First-principles data

According to r2SCAN+U, 2H-CuAlO2 (temperature: 300, grain: 20) has a r2SCAN+U Boltzmann-transport lattice thermal conductivity κ_l along the highest-κ direction at 300 K of 76.71 W/(m·K), a directionally averaged isotopically pure lattice thermal conductivity κ_lat at 300 K from the Boltzmann transport equation with r²SCAN+U of 63.55 W/(m·K), a 4-phonon to total scattering rate ratio τ_4ph⁻¹/τ_tot⁻¹ for heat-carrying modes (phonon BTE, r2SCAN+U, 300 K) of 9.3 %, a Λ_50 (r2SCAN+U phonon BTE, 300 K) of 68.9 nm, an a-axis lattice thermal conductivity κ_lat at 300 K (r2SCAN+U, phonon BTE) of 55.41 W/(m·K) and a b-axis lattice thermal conductivity κ_l at T = 300 K from Boltzmann transport theory at the r²SCAN+U level of 55.41 W/(m·K). Measurements on CuAlO2 (delafossite, R-3m) find a thermal conductivity of 3.5 W/(m K) (298 K).